rev-vdW-DF2 run on MoSeTe (P-6m2) finished: softest optical mode frequency at q = 0 (negative if unstable) = 26.53 cm⁻¹
rigid-ion Morse (force field) run on ZnCr2O4 (Fd-3m), -1.2% biaxial strain in the (001) plane (remark: not the ground state) finished: softest optical mode frequency at q = 0 (negative if unstable) = 156.5 cm⁻¹
MACE-MPA-0 (machine-learned potential) run on GaAl2BAs4 (Pmm2) finished: softest optical mode frequency at q = 0 (negative if unstable) = 72.95 cm⁻¹
LDA run on GaAl2Sb3 (P3m1) finished: softest optical mode frequency at q = 0 (negative if unstable) = 43.76 cm⁻¹